An O vacancy (VO) in ferroelectric orthorhombic hafnia (on the O site with 4 Hf neighbours at a mean 2.18 Å, net spin 1 μB at charge -1 and 0 μB at charge -2) was studied in HISS (remark: such barriers missed their lab check, and real ones can be far lower), where its classical barrier to electron trapping by the defect in charge state -1, from configuration-coordinate curves equals 0.00 eV and its Marcus barrier for conduction-band electron capture by the -1 charge state equals 0.00 eV.

A P atom occupying an O lattice site (PO) in low quartz (silica) (net spin 1 μB at charge 0 and 0 μB at charge -1) was studied in DD-r²SCAN (remark: such barriers missed their lab check, and real ones can be far lower), where its classical barrier to electron trapping by the defect in charge state 0, from configuration-coordinate curves equals 2.03 eV and its Marcus barrier for conduction-band electron capture by the 0 charge state equals 1.92 eV.

Within HISS, N on O's site next to a vacancy of O in InGaZnO4 (space group P2/m) (with its cations ordered, on the O site with 2 Ga + 2 Zn neighbours at a mean 1.99 Å and the O site with 2 Ga + 2 Zn neighbours at a mean 2.03 Å, net spin 1 μB at charge 0 and 0 μB at charge -1) (remark: one charge is never the lowest (negative U); from an extrapolated curve; such barriers missed their lab check, and real ones can be far lower) is found to have a classical thermal barrier for hole capture from the 1D configuration-coordinate model, starting charge state -1 of 1.16 eV.

A Rh atom occupying a Zn lattice site (RhZn) in wurtzite zinc oxide (space group P6_3mc) (net spin 1 μB at charge +2 and 2 μB at charge +1) was studied in DFT-r2SCAN (remark: from an extrapolated curve; such barriers missed their lab check, and real ones can be far lower), where its classical barrier to electron trapping by the defect in charge state +2, from configuration-coordinate curves equals 0.03 eV, its Marcus barrier for conduction-band electron capture by the +2 charge state equals 0.05 eV and its Marcus activation energy for hole capture by the defect in charge state +1 equals 0.13 eV.

Te on O's site in monoclinic ZrO2 (space group P21/c) (on the O site with 4 Zr neighbours at a mean 2.21 Å, net spin 0 μB at charge +4 and 1 μB at charge +3) was studied in DFT-r2SCAN (remark: it has rearranged away from the named sites; one charge is never the lowest (negative U); the host also self-traps holes; such barriers missed their lab check, and real ones can be far lower), where its classical thermal barrier for hole capture from the 1D configuration-coordinate model, starting charge state +3 equals 0.14 eV and its Marcus activation energy for hole capture by the defect in charge state +3 equals 0.15 eV.

A Rh interstitial (Rh_{i}) in alpha-aluminum oxide (net spin 1 μB at charge +2 and 2 μB at charge +1) was studied in DD-r²SCAN (remark: such barriers missed their lab check, and real ones can be far lower), where its classical barrier to electron trapping by the defect in charge state +2, from configuration-coordinate curves equals 1.70 eV, its Marcus barrier for conduction-band electron capture by the +2 charge state equals 1.93 eV and its Marcus activation energy for hole capture by the defect in charge state +1 equals 1.38 eV.

Within DD-r²SCAN, an In atom occupying a Ga lattice site neighboring a N vacancy (InGa–VN) in wurtzite gallium nitride (net spin 0 μB at charge +1 and 1 μB at charge 0) (remark: the carrier changes its orbital on the way; from an extrapolated curve; such barriers missed their lab check, and real ones can be far lower) is found to have a classical barrier to electron trapping by the defect in charge state +1, from configuration-coordinate curves of 0.02 eV.

S on Si's site in 4H-SiC (space group P63mc) (on the quasi-cubic site of Si, net spin 0 μB at charge +2 and 1 μB at charge +1) was studied in DFT-HSE06 (remark: the same atoms are lower as another defect; the carrier changes its orbital on the way; such barriers missed their lab check, and real ones can be far lower), where its classical thermal barrier for hole capture from the 1D configuration-coordinate model, starting charge state +1 equals 0.25 eV.

Within DFT-HSE06, a Sb atom occupying a N lattice site (SbN) in β-silicon nitride (on the N site with 3 Si neighbours at a mean 1.74 Å, net spin 1 μB at charge -1 and 0 μB at charge -2, in a metastable form at charge -2) (remark: it has rearranged away from the named sites; one charge is never the lowest (negative U); such barriers missed their lab check, and real ones can be far lower) is found to have a classical barrier to electron trapping by the defect in charge state -1, from configuration-coordinate curves of 0.01 eV, a Marcus barrier for conduction-band electron capture by the -1 charge state of 0.01 eV and a Marcus activation energy for hole capture by the defect in charge state -2 of 1.55 eV.

A substitutional As atom neighboring a substitutional C atom (AsSi–CSi) in diamond cubic silicon (space group Fd-3m) (net spin 0 μB at charge +1 and 1 μB at charge 0) was studied in DFT-HSE06 (remark: the pair isn't bound at some charges; from an extrapolated curve; such barriers missed their lab check, and real ones can be far lower), where its classical barrier to electron trapping by the defect in charge state +1, from configuration-coordinate curves equals 0.00 eV, its Marcus barrier for conduction-band electron capture by the +1 charge state equals 0.00 eV and its Marcus activation energy for hole capture by the defect in charge state 0 equals 0.00 eV.

A Sb-vacancy complex (SbGe–VGe) in germanium-I (net spin 1 μB at charge -2 and 0 μB at charge -3) was studied in DD-r²SCAN (remark: less sure for a partly filled level; depends on the cell's size; from an extrapolated curve; such barriers missed their lab check, and real ones can be far lower), where its classical thermal barrier for hole capture from the 1D configuration-coordinate model, starting charge state -3 equals 2.35 eV.

A Be atom occupying an Al lattice site neighboring an Al vacancy (BeAl–VAl) in wurtzite aluminum nitride (space group P6_3mc) (net spin 1 μB at charge +1 and 0 μB at charge 0, in a metastable form at charge +1) was studied in DFT-HSE06 (remark: the same atoms are lower as another defect; may be a broken-symmetry spin state; the spin is unsure; from an extrapolated curve; such barriers missed their lab check, and real ones can be far lower), where its classical thermal barrier for hole capture from the 1D configuration-coordinate model, starting charge state 0 equals 0.07 eV and its Marcus activation energy for hole capture by the defect in charge state 0 equals 0.05 eV.

An As atom occupying an O lattice site (AsO) in β-gallium(III) oxide (on the O site with 3 Ga neighbours at a mean 1.91 Å, net spin 1 μB at charge +2 and 0 μB at charge +1, in a metastable form at charge +1) was studied in HISS (remark: one charge is never the lowest (negative U); such barriers missed their lab check, and real ones can be far lower), where its classical barrier to electron trapping by the defect in charge state +2, from configuration-coordinate curves equals 0.43 eV and its Marcus barrier for conduction-band electron capture by the +2 charge state equals 0.40 eV.

Within DFT-r2SCAN, a H interstitial (H_{i}) in hexagonal lanthana (net spin 1 μB at charge 0 and 0 μB at charge -1, in a metastable form at charge 0) (remark: one charge is never the lowest (negative U); the host also self-traps holes; from an extrapolated curve; such barriers missed their lab check, and real ones can be far lower) is found to have a classical thermal barrier for hole capture from the 1D configuration-coordinate model, starting charge state -1 of 0.01 eV and a Marcus activation energy for hole capture by the defect in charge state -1 of 0.00 eV.

Within DFT-r2SCAN, a Si vacancy (VSi) in orthorhombic disilicon dinitride oxide (space group Cmc2_1) (net spin 1 μB at charge -1 and 0 μB at charge -2, in a metastable form at charge -1) (remark: one charge is never the lowest (negative U); such barriers missed their lab check, and real ones can be far lower) is found to have a classical barrier to electron trapping by the defect in charge state -1, from configuration-coordinate curves of 1.97 eV and a Marcus activation energy for hole capture by the defect in charge state -2 of 0.18 eV.